With ωB97M-V without VV10//ωB97X-D3(BJ), we obtain for gaseous SiCl3(iPr-amd) (name: trichloro(N,N'-diisopropylacetamidinato)silane) a dipole moment of 7.08 D.
With r2SCAN+rVV10, we obtain for the Si dangling bond with one back bond each to Ge, O and Si near the SiO2/Si0.5Ge0.5(001) interface (Si0.5Ge0.5 strained to Si) (0.7 Å into the Si0.5Ge0.5 from interface 2, total charge 0, reaction: Si-H + H′2 → Si-H′ + HH′) (remark: one path at one site in one model; the same calculation in HSE06 missed its lab check) an energy of the transition state relative to the neutral passivated site alone and H2 in the gas of 2.14 eV.
Calculations on an O atom (neighbours Ga at 1.85 Å (which has 4 O), Zn at 1.97 Å (4 O), Zn at 2.01 Å (4 O), Zn at 2.03 Å (3 O); 3.35 Å from the defect) at an O vacancy (charge 0; the missing O was bonded to 4 Zn; nearest metals Zn at 1.5 Å, Zn at 1.7 Å, Zn at 2.4 Å, Zn at 2.9 Å and Zn at 3.0 Å) in a-Ga-Zn-O (cation ratio Ga:Zn = 1:5) with LAK ΔSCF on r2SCAN geometries (remark: not checked against measurements; a learned potential made the glass; includes a lasting rearrangement of the glass) yield a core-level O 1s binding-energy shift (relative to its element's mean in the defect-free film) of 0.21 eV.
Calculations on the transfer of one hydrogen atom from SiHCl3* to the surface, leaving SiCl3*, on CoSi(100) (Co/Si-terminated, 3.4 preadsorbed CO/nm²) (in-plane cell area 1.17 nm²) with optB88-vdW//rev-vdW-DF2 (remark: the same calculation in rev-vdW-DF2 missed its lab check on clean surfaces' barriers; an earlier saddle may be higher) yield an energy of the transition state relative to the gas-phase reactant of -0.89 eV.
Calculations on AuCu3 (111) (space group Pm-3m, no. 221) (L1₂, 17.2 Å slab, relaxed 1×1 cell, cleaved between planes 2.16 Å apart, mixed Cu–Au termination on both faces, Cu atom 0.11 Å below the top atom) with r2SCAN yield an outward displacement from the bulk site of -0.06 Å, a lateral displacement from the bulk site of 0.05 Å, a Bader charge of 0.15 e and a shortest Cu-Cu distance of 2.557 Å.
With r2SCAN, we obtain for chromium replacing titanium (CrTi) in tetragonal strontium titanium trioxide (space group I4/mcm, no. 140) (spin-polarized, total moment 1 μB at charge state +1 and 2 μB at charge state 0) (remark: depends on the cell's size; may include a distortion of the host itself; such values missed their lab check) a relaxation energy (charge +1, from the geometry of charge 0) of 0.85 eV, a Huang Rhys factor (charge +1, from the geometry of charge 0) of 29, an effective phonon energy (charge +1, along the +1/0 configuration coordinate) of 21 meV, a relaxation energy (charge 0, from the geometry of charge +1) of 1.02 eV, a Huang Rhys factor (charge 0, from the geometry of charge +1) of 35 and an effective phonon energy (charge 0, along the +1/0 configuration coordinate) of 22 meV.
With HSE06+D3(BJ) + transition-state theory with a kT/h prefactor, we obtain for an O vacancy in the interfacial region between an amorphous Al2O3 film and the SnO(001) substrate (1.7 Å into the amorphous Al2O3 from interface 1, total charge +1, reaction: H in the O vacancy → the vacancy + H on a nearby anion) (remark: one path at one site in one model; not checked against measurements) a log10 of the zero-point-corrected forward rate per second (at 125 °C) of -14.4 and a log10 of the zero-point-corrected forward rate per second (at 400 °C) of -3.0.
With harmonic transition-state theory on rev-vdW-DF2, we obtain for breakdown of Mo(CH2CHCH2)3(CH2CHCH)* into Mo(CH2CHCH2)3* and CH2CHCH* on an Mo(110) surface carrying a preadsorbed O layer of 9.1 atoms per nm² (in-plane cell area 1.75 nm²) (remark: this method missed its lab check on clean surfaces' barriers) a log10 of the forward rate constant in s⁻¹ (200 °C) of 9.0, a log10 of the forward rate constant in s⁻¹ (300 °C) of 9.8, a log10 of the forward rate constant in s⁻¹ (400 °C) of 10.4 and a log10 of the backward rate constant in s⁻¹ (300 °C, per site at unit coverages) of 1.5.
With LAK on r2SCAN geometries, we obtain for Si3Ge in the P-4m2 structure with 0.521% substitution of Si by B (1.9×10²⁰ cm⁻³) (ordered alloy, q = 0 dopants in a periodic supercell, 4 Si first neighbours, undoped-host r2SCAN lattice parameters, -42m site symmetry, scalar-relativistic) (remark: the same calculation in HSE06 missed its lab check; another form is close in energy, and other methods may prefer it) an optical effective mass along c (undoped host with as many holes in rigid bands) of 0.326 m_e and an optical effective mass perpendicular to c (undoped host with as many holes in rigid bands) of 0.330 m_e.
Calculations on heavily doped Ge (Fd-3m) with S substituting for 0.781% of the host atoms (3.4×10²⁰ cm⁻³) (neutral dopants in a periodic supercell, undoped r2SCAN lattice parameters, without SOC, CBM taken at L) with LAK on r2SCAN geometries (remark: not checked against measurements; its carriers are neither clearly free nor bound) yield a theoretical mean energy of the impurity band in the gap (above the valence band edge) of 0.66 eV, a theoretical bottom of the impurity band in the gap (above the valence band edge) of 0.15 eV, a theoretical top of the impurity band in the gap (above the valence band edge) of 0.87 eV, a filling of the impurity band in the gap of 92 %, a share on S of the impurity band in the gap of 12 % and a share on S's neighbors of the impurity band in the gap of 37 %.
With HSE06, we obtain for the fluorine–scandium complex (FC–ScSi) in 4H-carborundum (4H polytype, C(h) and Si(k) sites, q = +1, S = 1/2, symmetry ~Cs) a net spin on all the C atoms of 0.23 electrons, a net spin on all the F atoms of 0.11 electrons, a net spin on all the Sc atoms of 0.10 electrons and a net spin on all the Si atoms of 0.56 electrons.
Calculations on Hf-doped SrZrO3 perovskite (4 Hf replacing Zr per 8 f.u.) (single quasirandom atomic arrangement, relaxed to σij = 0) with LDA (remark: not checked against measurements) yield an energy relative to 0.5 perovskite SrZrO3 + 0.5 perovskite SrHfO3 of 0.9 meV per formula unit.